Computed values

Task: estimate the r2SCAN on r2SCAN+rVV10 geometries result for a surface O atom (bonded to H, and to Si of the adsorbate; donating an H bond to O; 0.1 Å below the adsorbate-free surface's top heavy atom; one of 2 alike) beside reacted SiH2I2 (split into H3IO2Si (with H2O2 from the slab, with no bond to the surface), H (on Ge) and I (on Ge)) on OH- and H-passivated Ge(100)-2×1 (one of each per dimer, OH lining one side of the row and H the other) (θ = 0.78 nm⁻²) (remark: other products may be lower).
Answer: Bader charge of O (ground state) -1.52 e, Bader charge of O (with the core hole, counting its charge) -0.90 e and range of the initial-state O 1s shifts over the like atoms (highest less lowest) 0.30 eV

Task: estimate the PBEsol result for the band of the antisymmetric Hf-O stretch of O bonded to three Hf and Mo (one mode per cell) at the reacting site after the step MoCl5 → MoCl4* + Cl* on bare monoclinic HfO2(-111) (1.3 nm² cell) (remark: such values missed their lab check in r2SCAN+rVV10; the product may have lower forms; less sure, as it couples to atoms that were held).
Answer: harmonic wavenumber 573 cm-1

Task: estimate the HSE06 result for Ga vacancy near the pseudomorphic Al<sub>0.25</sub>Ga<sub>0.75</sub>N/GaN(0001) interface (1.0 Å into GaN from interface 1, Ga-face GaN (0001) / Al<sub>0.25</sub>Ga<sub>0.75</sub>N, 4-fold N coordination) (remark: one site in one model; shallow levels aren't counted; the defect moves or rebonds away from this site).
Answer: stable charge with the Fermi level at the VBM of GaN 3 e and stable charge with the Fermi level at the CBM of GaN -3 e

Q: What does HSE06 on r2SCAN geometries give for an ordered alloy with Ge substituting for 1 of 8 Ga atoms in GaN (space group #186) (WZ structure, P3m1 Ga<sub>7</sub>GeN<sub>8</sub> cell, charge state q = 0, tension ∥ [0001], other σ<sub>ij</sub> = 0) (remark: on a coarse k-mesh that may miss the band edges)?
A: The band gap (from the highest filled to the lowest empty level, so zero if the guest adds carriers, at r2SCAN's highest stress) is 0.00 eV.

Q: What does HSE06 give for interstitial H in amorphous In-Sn-O with an In/Sn atomic ratio of 1/1 (mean of the values at the individual sites) (remark: a learned potential made the glass; not checked against measurements; the RPA puts such levels lower in energy)?
A: The transition level below conduction band (+1/-1, counting only the hydride at -1) is -1.52 eV.

Task: estimate the LAK on r2SCAN geometries result for an O atom (bonded to 4 In at 2.11 to 2.25 Å) in amorphous oxide of In and Zn in the atomic ratio 5:1 (defect-free, melt-quenched sample 7) (remark: such values missed their lab check; a learned potential made the glass).
Answer: quadrupole coupling C_Q of ¹⁷O 2.00 MHz

Q: What does r2SCAN+rVV10 give for antipolar orthorhombic (Pbca) HfO<sub>2</sub> co-doped with 6.25 cat.% Ba and 12.5 cat.% Nb (unstressed, disorder represented by a single Hf<sub>26</sub>Nb<sub>4</sub>Ba<sub>2</sub>O<sub>64</sub> quasirandom cell)?
A: The volume per cation site is 33.57 Å³.

Task: estimate the r2SCAN result for diffusion of the pair of substitutional Cu and a vacancy on Ta sites along the (10-13) twin boundary in WC-type TaN (remark: not checked against measurements; not relaxed in its magnetic state).
Answer: migration barrier in the easiest direction minus the bulk's -0.59 eV and migration barrier in the easiest direction minus the bulk's, plus the segregation energy -3.73 eV

Task: estimate the RPBE//rev-vdW-DF2 result for the reaction HI* + F* → HF* + I* on Ru(0001) precovered with 11.8 F per nm² (1.02 nm² cell) (remark: the barrier may be far too high, as the top wasn't joined to the reactant; a lower path, on which other bonds change too, may exist; no saddle, as the path falls straight to the products).
Answer: energy of the proposed path's top above the separately adsorbed reactants 0.60 eV

Task: estimate the optB86b-vdW on r2SCAN geometries result for Pd<sub>N</sub> in W<sub>2</sub>N (space group #141) (remark: not checked against measurements; the host's order may not be its lowest).
Answer: solution energy (against bulk Pd and N2) 6.35 eV

Q: What does r2SCAN+rVV10 give for P42/nmc tetragonal ZrO<sub>2</sub>:(Y,H), Y on 3.12% of cation sites, H on 1.56% of anion sites (unstressed, disorder represented by a single Zr<sub>31</sub>YO<sub>63</sub>H quasirandom cell)?
A: The effective coordination number of H is 3.0 and the mean bond length of H is 2.182 Å.

Q: What does PBEsol give for the band of the N-H stretch of weakly hydrogen-bonded NH bonded to three Al (2 modes per cell) at the reacting site before the step O-H* + MoO2Cl2 → O-MoO2Cl* + HCl on AlN(10-10) fully covered with Al–OH and N–H groups (one adsorbate per top-layer Al or N) (A<sub>cell</sub> = 0.9 nm²)?
A: The harmonic wavenumber (intensity-weighted mean) is 3207 cm-1.

Q: What does HISS give for oxygen interstitial close to the amorphous ZrO<sub>2</sub>/amorphous Al<sub>2</sub>O<sub>3</sub> interface (depth 2.7 Å in a-Al<sub>2</sub>O<sub>3</sub> from interface 1, q = +2: 1 Al and 1 O neighbours, q = -2: 2 Al and 1 Zr neighbours) (remark: one site in one model; the same calculation in HSE06 missed its lab check)?
A: The effective correlation energy U (charge +1) is -0.41 eV.

Q: What does r2SCAN on HSE06 geometries give for the Ti<sub>Zr</sub>–C<sub>O</sub> complex in m-ZrO<sub>2</sub> (charge +1, spin 1/2, on the O site with 3 Zr at a mean 2.09 Å, about C1 symmetry, nucleus: Zr with 6 O at 2.04 to 2.28 Å and 1 C at 2.39 Å, 2.39 Å from the atom with the most spin) (remark: not checked against measurements; this charge is never the stable one; the sign means little, as η is near 1)?
A: The quadrupole coupling eQVzz/h of ⁹¹Zr is -25.4 MHz.

Q: What does optB88-vdW//rev-vdW-DF2 give for surface-bound Al(N(CH<sub>3</sub>)<sub>2</sub>)2 on NiAl(100) with aluminum termination (remark: the same calculation in rev-vdW-DF2 missed its lab check)?
A: The formation energy (against Al(s), CH4(g), NH3(g) and H2(g)) is 0.56 eV.

Q: What does r2SCAN+rVV10 give for the reaction Ge-Se + HF → Ge-F + H-Se of one molecule with one Ge-Se bond in amorphous-phase GeSe (at one 2.37 Å bond picked for a low transition state, with the attacked Ge bonded to 2 Se and 2 Ge, and the leaving Se to 2 Ge at an angle of 113° to the bond, with the molecule beside it, before it reacts) (remark: a learned potential made the glass)?
A: The Bader charge of the attacked Ge is 0.49 e, the Bader charge of the leaving Se is -0.64 e, the Bader charge of the molecule's F is -0.81 e and the Bader charge of the transferred H is 0.67 e.

Task: estimate the ωB97M-V//r2SCAN+rVV10 result for PH<sub>3</sub> adsorption on GaAs(110) bearing Ga–OH and As–H terminations, one per top atom (coverage 0.74 × 10¹⁴ cm⁻², molecular state) (remark: not checked against measurements; the surface is metastable, as it has a lower form).
Answer: adsorption energy (negative if bound) -0.30 eV

Q: What does ωB97M-V/SMD//B3LYP-D4 give for transition state 2 for aqueous-phase rupture of the Si–N bond by H₂O with NH<sub>3</sub> assistance in a SiH(OH)<sub>2</sub>-NHSiH<sub>3</sub> cluster representing silicon nitride (3 further explicit waters, etchant at 1 mol/L, associative path; at this point: H transfer)?
A: The Si-N Wiberg bond order (bond to the leaving group) is 0.50, the intrinsic atomic orbital charge on the central Si is 1.58 e and the intrinsic atomic orbital charge on the leaving N is -1.06 e.

Q: What does r2SCAN+rVV10 give for a single Zn adatom on the Nb(110) surface (remark: this method missed its lab check on barriers)?
A: The hopping diffusion barrier in the easiest direction is 0.141 eV.

Task: estimate the optB88-vdW//rev-vdW-DF2 result for Mo((CH3)3CN)2(N(CH3)2)2 adsorbed on Si-terminated tetragonal MoSi2(112) precovered with 19.4 Mo per nm² (lateral cell area: 1.65 nm²) (remark: the same calculation in rev-vdW-DF2 missed its lab check on clean surfaces; an adsorbed state may be short-lived).
Answer: adsorption energy (negative if bound) -6.05 eV and change in adsorption energy from the clean surface (positive if weaker) -2.80 eV

Task: estimate the binary-encounter-Bethe (BEB) theory on G0W0 levels//ωB97X-D3(BJ) result for gaseous PMe2 (name: dimethylphosphorus) (remark: not checked against measurements).
Answer: total electron-impact ionization cross section at 70 eV 10.5 Å², total electron-impact ionization cross section at 100 eV 9.92 Å², total electron-impact ionization cross section at 200 eV 7.54 Å², total electron-impact ionization cross section at 500 eV 4.27 Å² and total electron-impact ionization cross section at 1000 eV 2.55 Å²

Q: What does ωB97M-V//ωB97X-D3(BJ) give for the gas-phase dissociation LaH(NMe2)2⁺ → La(NMe2)2 + H⁺ (remark: not checked against measurements)?
A: The dissociation energy at 0 K is 9.58 eV.

Q: What does r2SCAN-D4/SMD//B3LYP-D4 give for aqueous-phase silicon–nitrogen bond hydrolysis assisted by H<sub>2</sub>SO<sub>4</sub> in silicon nitride modeled as the Si(NHSiH<sub>3</sub>)<sub>2</sub>F-NHSiH<sub>3</sub> cluster (associative route in 1 M pre-associated etchant with 3 extra explicit solvent waters, an alternative to the lowest-lying route located) (remark: this method missed its lab check; rough, as a constrained structure stands in for a saddle; ωB97M-V's Si-N barriers are far below those from measured etch rates)?
A: The Gibbs energy barrier at 25 °C (largest rise from the reactants or any minimum reached first) is 36.0 kJ/mol.

Q: What does DD-r2SCAN give for the C<sub>Si</sub>–Al<sub>Si</sub> complex in 3C-SiC (space group #216) (ground-state structure at each charge state q) (remark: not checked against measurements)?
A: The relaxation volume (charge -1, Fermi level at the valence band top) is -5.9 Å³, the relaxation volume (charge -1, Fermi level at the conduction band bottom) is -5.6 Å³, the slope of the formation energy with tensile biaxial strain in the (001) plane (charge -1, Fermi level at the valence band top, minimum over orientations) is 101 meV/%, the slope of the formation energy with tensile biaxial strain in the (001) plane (charge -1, Fermi level at the valence band top, maximum over orientations) is 125 meV/%, the slope of the formation energy with tensile strain under uniaxial stress along [110] (charge -1, Fermi level at the valence band top, minimum over orientations) is 47 meV/% and the slope of the formation energy with tensile strain under uniaxial stress along [110] (charge -1, Fermi level at the valence band top, maximum over orientations) is 68 meV/%.